[LDA] CrVTe4 [P2/m]: density of states within about 0.2 eV of the Fermi level = 0.790 states/eV per atom, spin polarisation near the Fermi level = 67.39 %, largest spin moment on one atom = 2.567 μB
[LDA] TiOHCl [Pmm2]: density of states within about 0.2 eV of the Fermi level = 0.595 states/eV per atom, mean Fermi velocity = 1.795 10⁵ m/s, spin polarisation near the Fermi level = -20.35 %, largest spin moment on one atom = 0.179 μB
[PBEsol] Co2ZrSi2 [I4/mmm], sheared by +1.5% between the [100] and [001] axes: density of states within about 0.2 eV of the Fermi level = 0.516 states/eV per atom, energy relative to the unstrained cell = 1.139 meV/atom, shear stress = 1.850 GPa
[PBEsol] HfTi3N4 [R-3m], [0001] axis strained by +2%, remaining dimensions unchanged: density of states within about 0.2 eV of the Fermi level = 0.376 states/eV per atom, energy relative to the unstrained cell = 5.924 meV/atom, uniaxial stress, positive in tension = 9.789 GPa